{"formula": "clean anatase TiO2(101) surface", "case": "ordered monolayer of the sulfonic acid C18H38O3S (R-SO3H → RSO3* + H*, R = octadecyl, H* on a surface anion), packing density 3.45 molecules/nm², 2 per supercell", "xc": "r2SCAN+rVV10 on rev-vdW-DF2 geometries", "remark": "not checked against measurements", "reaction energy per molecule (from the uncoated surface and the gas, negative if favourable) [eV]": -3.38}